rock-salt barium sulfide / GW (G0W0@PBEsol) / calculated smallest direct gap 3.524 eV [experiment: smallest direct gap 3.94 eV (NaCl type, single crystal, 2 K, direct gap at X point)]
indium phosphide (InP), (110)-plane biaxial strain: +2% / GW (G0W0@PBE) / calculated smallest direct gap 0.945 eV [experiment: unstrained InP (sphalerite, F-43m): band gap 1.3 eV]